The reaction Sn (adatom) + Si (top layer) → Sn (top layer) + Si (adatom) (an adatom's exchange into the top layer) on clean Si₀.₅Ge₀.₅(001)-(2×1), coherently strained to the Si lattice constant (−2.0%) (2.36 nm² slab cell) was studied in RPBE//r²SCAN+rVV10 (remark: not checked against measurements; one random arrangement of the alloy), where its net energy change on reaction, ΔE equals 0.65 eV and its ΔEr to the product at the lowest-energy site found equals 0.56 eV.